{"formula": "(001) PtSn4 surface", "sg": "Ccce", "case": "13.1 Å film", "xc": "PBE", "mean distance to the nearest neighbour [Å]": 2.736, "distance between the film's outermost nuclei [Å]": 11.84, "shortest distance between two atoms [Å]": 2.664}
{"formula": "Al3N2P", "sg": "Imm2", "xc": "MACE-MPA-0+D3(BJ) (machine-learned potential)", "volume [Å³ per atom]": 12.9}
{"formula": "CuO", "sg": "P4_2/mmc", "case": "neutral O self-interstitial, 32-atom cell", "xc": "PBE", "density of states within about 0.4 eV of the Fermi level [states/eV per atom]": 0.531}
{"formula": "β-GaS", "case": "freestanding sheet, 4 layers", "xc": "r²SCAN+D3(BJ)", "electron effective mass [electron masses]": 0.50}
{"formula": "ZrO2", "sg": "Pca21", "case": "(100) surface, 7.9 Å film", "xc": "PBE", "electron affinity [eV]": 3.59, "experiment": "ZrO2 (phase not stated): electron affinity 2.5 eV"}
{"formula": "(010) WMo surface", "sg": "Cmmm", "case": "4.5 Å film", "xc": "MACE-MPA-0 (machine-learned potential)", "surface energy [J/m²]": 2.82}
{"formula": "Fe7Ru", "sg": "P-6m2", "case": "substitutional Mo impurity at the Fe site (site 3 of 3), 1 in 21", "xc": "TPSS", "remark": "doubtful", "density of states within about 0.4 eV of the Fermi level [states/eV per atom]": 1.236}
{"formula": "IrPtSi2", "sg": "Pmc21", "case": "(010) surface, 12.0 Å film", "xc": "PET-OMAD-S (machine-learned potential)", "surface energy [J/m²]": 2.35}